Calculations on RuO(C₆H₆)(ads) → Ru(C₆H₆)(ads) + O(ads) on the Ru(0001) surface with rev-vdW-DF2 (remark: this method missed its lab check) yield a forward activation barrier from the adsorbed reactant of 0.29 eV. With rev-vdW-DF2, we obtain for CH₂C(ads) → CHC(ads) + H(ads) on the Mo(321) surface (remark: this method missed its lab check) a forward activation barrier from the adsorbed reactant of 0.44 eV.